Calculations on Li2Ba2SbBi (P-6m2) with PET-OMat-S (machine-learned potential) yield an elastic stiffness constant C44 of 22.73 GPa, a Voigt-Reuss-Hill Poisson ratio ν_VRH of 0.197, a polycrystalline P-wave velocity of 3.263 km s⁻¹, a vt (polycrystal) of 2.005 km s⁻¹ and a Debye temperature from elastic constants of 204.9 K. Calculations on a Ga1 Se2 Y3(010) slab (Immm) (5.7 Å thick film) with r2SCAN+rVV10 yield an electronic DOS in a window of about ±0.2 eV centered on the Fermi energy of 0.315 states/eV per atom. With PBEsol, we obtain for a neutral Pd vacancy (site 2 of 4) in YNb2Pd9 (P4/mmm) (24-atom cell) an electronic DOS in a window of about ±0.4 eV centered on the Fermi energy of 0.708 states/eV per atom. Calculations on La2Ag4InGa3 (P-4m2) with HISS yield an electronic DOS in a window of about ±0.4 eV centered on the Fermi energy of 0.480 states/eV per atom. Calculations on a Cu4 Ni1 Pt5(110) slab (P4/mmm) (5.8 Å thick film) with HSE06 yield a calculated energy gap of 0.00 eV. With HISS, we obtain for the (010) surface of RbCaBrI2 (P21/m) (4.6 Å film) a calculated energy gap of 5.43 eV. With r2SCAN, we obtain for a Pd atom occupying a Rh lattice site in Ag1 Rh2 Sr6 (P-31m) (25% Pd-doped) an electronic DOS in a window of about ±0.4 eV centered on the Fermi energy of 0.551 states/eV per atom. Calculations on B4 Mo1 Nb1 Ta2 (Amm2) with BEEF-vdW yield an electronic DOS in a window of about ±0.4 eV centered on the Fermi energy of 0.324 states/eV per atom. With r2SCAN, we obtain for the neutral B interstitial in Pb2 Pd3 Te2 (Pmmn) (28-atom simulation cell) a maximum host-atom displacement of 0.932 Å. Calculations on Ge1 Ni1 Pd1 (P4/nmm) with PBEsol yield an electronic DOS in a window of about ±0.4 eV centered on the Fermi energy of 0.231 states/eV per atom. Calculations on TaNb3P4 (Cm) with SCAN+rVV10 (remark: doubtful: the average over energy may be far from the value at the Fermi level itself, and can even change the other way) yield an electronic DOS in a window of about ±0.4 eV centered on the Fermi energy of 0.198 states/eV per atom. With r2SCAN, we obtain for Rh2 Sn3 (P6_3/mmc) a formation enthalpy of -0.40 eV/atom. With PBEsol, we obtain for Al1 Ga4 In1 (C2/m) a volume of 19.4 Å³ per atom. Calculations on a neutral Ca vacancy defect in Al2 Ca1 Pd1 Pt1 (P4/nmm) (40-atom simulation cell) with optB86b-vdW yield an electronic DOS in a window of about ±0.4 eV centered on the Fermi energy of 0.476 states/eV per atom. Calculations on TiCu3Al2 (P63/mmc) with PET-OMAD-S (machine-learned potential) yield a lowest q = 0 optical phonon frequency ν_opt (minus sign if imaginary) of 62.92 cm-1. Calculations on a Li1 S1 Sb1(010) slab (P2_1/m) (10.9 Å thick film) with r2SCAN yield a vacuum work function of 4.25 eV. With PBEsol, we obtain for a neutral Hf vacancy defect in ordered Hf0.25Ti0.75Zn (P4/mmm) (32-atom supercell, referenced to the pure elements) a ΔEf of 2.08 eV. Calculations on the (100) surface of Cu2GeS3 (Imm2) (5.6 Å film) with N12 yield an ionization energy of 4.99 eV. With r2SCAN, we obtain for a thin (10-10)-oriented layer of Ca3 Ge2 In3 Rh1 (ca. 13 Å thick, in the ordered crystal's own setting, outermost Ca sites occupied by Sr) an electronic DOS in a window of about ±0.2 eV centered on the Fermi energy of 0.578 states/eV per atom. Calculations on a Cr1 Mn1 Nb2(110) slab (Fm-3m) (4.3 Å thick film) with PBEsol+DMFT yield a largest local d moment surviving at long times in the paramagnet of 1.582 μB, a largest instantaneous d-shell moment m_inst of 2.564 μB and a mass enhancement m*/m of 2.356. Calculations on a sheet of BiSb3S2Te4 (Pm) (1 layer) with HSE06+D3 (remark: doubtful) yield an ionization energy of 5.38 eV. With N12, we obtain for a thin (100)-oriented layer of F6 K2 Na1 Sc1 (thickness: approx. 12 Å) a calculated smallest direct gap of 4.937 eV. With r2SCAN+D3(BJ), we obtain for an isolated sheet of H2 O6 P2 Zr1 (P-3) (1 ML) an energy of cleavage of 0.29 J m-2. Calculations on a pyrite-type SiN2(001) slab (11.1 Å thick film) with HSE06 yield an optical absorption of the free-standing film at λ = 589 nm of 0.000 % and an optical absorption of the free-standing film at λ = 193 nm of 2.440 %. With SevenNet-0+D3(BJ) (machine-learned potential), we obtain for an isolated sheet of Mg1 O8 Sn7 (Amm2) (1 ML) an energy of cleavage of 0.41 J m-2. In experiments on undoped Gd2O3 (Ia-3), the band gap is 5.3 eV (approximate). Calculations on Zr substituting for Gd in hexagonal Gd2O3 (P-3m1) (1 in 12) with PBEsol yield a calculated largest energy gap near the Fermi level of 3.190 eV and a calculated ε(lowest unoccupied) − ε(highest occupied) of 0.000 eV. Calculations on an Ag atom occupying an In lattice site in In2 Pt9 Zn1 (P4/mmm) (site fraction 1/4) with r2SCAN+SOC yield an electronic DOS in a window of about ±0.4 eV centered on the Fermi energy of 0.767 states/eV per atom. With r2SCAN, we obtain for a neutral Al-on-Y antisite in YSc2Al (P4/mmm) (32-atom cell) an electronic DOS in a window of about ±0.4 eV centered on the Fermi energy of 1.155 states/eV per atom. With r2SCAN+D3(BJ)-ATM, we obtain for a Ca1 Cu2 Ga4 Y1(110) slab (Amm2) (8.9 Å thick film) (remark: doubtful) an electronic DOS in a window of about ±0.2 eV centered on the Fermi energy of 0.373 states/eV per atom. Calculations on Mg1 Na2 Se4 Sn1 (I-4) with PBEsol (remark: without LO-TO splitting) yield a maximum zone-center phonon frequency (no LO-TO splitting) of 300 cm-1. Calculations on Cs2PoCl2Br4 (I4/mmm) with HISS+SOC yield a calculated energy gap of 2.78 eV. With r2SCAN+SOC, we obtain for a neutral Ga vacancy defect (5-fold site) in Ba1 Ga3 Si1 (I4mm) (45-atom simulation cell) an electronic DOS in a window of about ±0.4 eV centered on the Fermi energy of 0.259 states/eV per atom.